| Crystal | Case | Method | Remark | Intensity-weighted mean harmonic frequency [cm^-1] |
|---|---|---|---|---|
| amorphous SiO2 surface with 4.1 OH groups per nm² | band of the symmetric C-H stretch of CH3 bonded to N (2 modes per cell) at the reacting site before the step (O)2Hf(NEtMe)2* + H2O → (O)2Hf(NEtMe)(OH)* + HNEtMe (earlier: Hf(NEtMe)4 binds at O-H and loses NEtMe as HNEtMe, then the grafted group loses NEtMe as HNEtMe to another O-H), lateral cell size 1.5 nm² | rev-vdW-DF2 | such values missed their lab check in r2SCAN+rVV10; one small patch, and a learned potential made the glass | 2868 |